Computed values

With r²SCAN, we obtain for a V_O+2H complex in a-InGaZnO (In:Ga:Zn = 1:3:2) (per-site values, averaged) (remark: a learned potential made the glass; not checked against measurements) a reaction energy per H of filling the vacancy from H2 gas (negative if favourable) (charge 0 when empty and 0 when filled, Fermi level at the conduction band minimum) of 0.23 eV and a reaction energy per H of filling the vacancy from H2 gas (negative if favourable) (charge +2 when empty and 0 when filled, Fermi level at the conduction band minimum) of 0.20 eV.

With HSE06 (relaxed in HSE06), we obtain for an O vacancy holding two H in amorphous InGaZnO4 of low density (5.24 g/cm³) (mean over sites) (remark: a learned potential made the glass; not checked against measurements) a reaction energy per H of filling the vacancy from H2 gas (negative if favourable) (charge 0 when empty and 0 when filled, Fermi level at the conduction band minimum) of 0.07 eV and a reaction energy per H of filling the vacancy from H2 gas (negative if favourable) (charge +2 when empty and 0 when filled, Fermi level at the conduction band minimum) of -0.21 eV.

Calculations on V_OH defect (one H inside an O vacancy) in a-In-Ga-Zn-O with In:Ga:Zn = 3:1:1 (per-site values, averaged) with HSE (remark: a learned potential made the glass; not checked against measurements) yield a reaction energy per H of filling the vacancy from H2 gas (negative if favourable) (charge 0 when empty and +1 when filled, Fermi level at the conduction band minimum) of -0.67 eV and a reaction energy per H of filling the vacancy from H2 gas (negative if favourable) (charge +2 when empty and +1 when filled, Fermi level at the conduction band minimum) of -0.12 eV.

With DD-PBE0, we obtain for the V_O+H complex in a-InGaO with In:Ga = 1:1 (per-site values, averaged) (remark: a learned potential made the glass; not checked against measurements) a reaction energy per H of filling the vacancy from H2 gas (negative if favourable) (charge 0 when empty and +1 when filled, Fermi level at the conduction band minimum) of 0.09 eV and a reaction energy per H of filling the vacancy from H2 gas (negative if favourable) (charge +2 when empty and +1 when filled, Fermi level at the conduction band minimum) of -0.73 eV.